Simulation summary

Crystal & System & Functional & Remark & Bader atomic charge of Ga [e] & Total net charge on the ligands (Bader) [e] & Outward displacement of the Ga atom [Å] & Length of the shortest bond between Ga and a surface atom [Å] & Number of bonds anchoring the gallium atom to the surface that remain \\
\hline
sixfold-coordinated site on GaF$_{3}$(01$\bar{1}$2) & top Ga atom (originally bonded to 6 F) carrying 2 OCH3 (the surface has 2 F fewer), 2.01 nm² cell & r²SCAN+rVV10 & a state may be metastable & 2.16 & -1.18 & 0.11 & 1.98 & 3 \\